Computed values

## hydrogen-terminated silicon (110) with one Si-H bond per top-layer atom, etch step (*Si)(*SiH)2Si• + C2F6(g) → (*Si)(*SiH)2SiF + CF3(CF2)(g) (the dangling bond taking F from C2F6), cell area 1.25 nm²
RPBE//r2SCAN+rVV10 results
remark: r2SCAN+rVV10 missed its lab check on barriers; semilocal DFT tends to lower or remove radicals' barriers
barrier height ΔE‡ above the adsorbed pre-reaction complex: 1.07 eV
barrier height relative to the separated reactants: 1.12 eV
E_a,rev (from adsorbed products): 1.49 eV
overall energy barrier (largest increase from any state to a subsequent one, including desorption): 1.12 eV

## amorphous HfO2 with 6.7 F/nm², ligand transfer F* + B(CH3)3 → CH3* + BF(CH3)2, which hands CH3 to a top Hf atom (originally bonded to 5 F and 1 O), 1.19 nm² supercell
ωB97M-V//r2SCAN+rVV10 results
remark: r2SCAN+rVV10 missed its lab check on barriers; a lower path may exist; one patch of a glass that a learned potential made; the surface is metastable, as it has a lower form
barrier height measured from the adsorbed state: 0.97 eV
TS energy relative to separated reactants: 0.29 eV
reverse activation barrier relative to the adsorbed products: 0.15 eV
overall barrier including desorption (largest rise from any state to a later one): 1.35 eV

## (10-10) surface of fluorinated wurtzite-type ZnO, 11.9 F atoms/nm², ligand transfer F* + BI3 → I* + BFI2, which hands I to a top Zn atom (originally bonded to 4 F and 1 O), 1.34 nm² supercell
rev-vdW-DF2//r2SCAN+rVV10 results
remark: r2SCAN+rVV10 missed its lab check on barriers; a higher saddle may lie on the way; the surface is metastable, as it has a lower form
barrier height measured from the adsorbed state: 0.16 eV
TS energy relative to separated reactants: -1.00 eV
reverse activation barrier relative to the adsorbed products: 0.25 eV

## hydrogen-terminated germanium (110) with one Ge-H bond per top-layer atom, etch step (*Ge)(*GeH)2GeBr + HBr(g) → (*GeH)2GeBr2 + *GeH (HBr breaking the Ge-Ge back bond), cell area 1.36 nm²
HSE06-D3(BJ)//r2SCAN+rVV10 with a ωB97M-V cluster correction results
remark: r2SCAN+rVV10 missed its lab check on barriers
barrier height ΔE‡ above the adsorbed pre-reaction complex: 2.19 eV
barrier height relative to the separated reactants: 1.97 eV
reverse barrier: 2.18 eV